DFT results

1. aqueous-phase scission of the scandium–nitrogen bond in Sc(OH)₂(H₂O)-NHSc(OH)₂(H₂O) (a molecular model for ScN) by the HF₂⁻ ion, 3 further explicit waters, etchant at 1 mol/L, a path on which the metal first binds the new group: ωB97M-V/C-PCM//B3LYP-D4 (remark: this method missed its lab check; includes the metal's uptake of water; the metal may hold too few waters; forms with a further bridge, which can be much lower, were left out) Gibbs energy of the second transition state relative to the separated reactants (Sc-F forms and Sc-O breaks, 25 °C) -104.1 kJ/mol, Gibbs energy of the third transition state relative to the separated reactants (Sc-N breaks and H transfer, 25 °C) -110.7 kJ/mol
2. aqueous cleavage of the Si-O bond of Si(OH)2-O in the ring Si(OH)2O(SiH2O)4 (a cluster model of SiO2) by HF with H3PO4, 3 further explicit waters, etchant at 1 mol/L, its parts already together, associative path: ωB97M-V/C-PCM//B3LYP-D4 (remark: this method missed its lab check; in ωB97M-V/SMD it lies below a neighboring minimum, so is no barrier from that side) Gibbs energy of the second transition state relative to the separated reactants (H transfer, 25 °C) 26.6 kJ/mol
3. acid hydrolysis with H₃O⁺ of the Si–H bond of Si(SiH₃)F₂–H, a Si cluster model, in water, 3 further explicit waters, etchant at 1 mol/L, associative path: ωB97M-V/SMD//B3LYP-D4 (remark: this method missed its lab check; in ωB97M-V/SMD it lies below a neighboring minimum, so is no barrier from that side; probably too high, as the hydronium must stay beside the bond) Gibbs energy of the second transition state relative to the separated reactants (H transfer, 25 °C) 64.6 kJ/mol
4. Si-F bond breaking on halogen-etched silicon with H2O as the attacking species (Si(SiH₃)₃-F cluster, aq.), 2 further explicit waters, in pure water, associative path: LC-ωPBE-D3(BJ)/SMD//B3LYP-D4 (remark: this method missed its lab check; in ωB97M-V/SMD it lies below a neighboring minimum, so is no barrier from that side) Gibbs energy of the second transition state relative to the separated reactants (H transfer, 25 °C) 77.5 kJ/mol